Computed values

| compound | system | theory | remark | ⁶⁷Zn NQCC (C_Q) [MHz] |
|---|---|---|---|---|
| InGaZnO4 in a low-density amorphous state at 4.75 g/cm³ | Zn atom (bonded to 3 O; to 4 O without the defect; 2.26 Å from the defect) at an O vacancy (charge 0; the missing O was bonded to 1 In and 3 Zn; nearest metals Zn at 1.6 Å, In at 1.6 Å, Zn at 2.3 Å, Zn at 3.0 Å and Zn at 3.1 Å) | LAK on r2SCAN geometries | such values missed their lab check; a learned potential made the glass; includes a lasting rearrangement of the glass; the sign means little, as η is near 1 | 41.5 |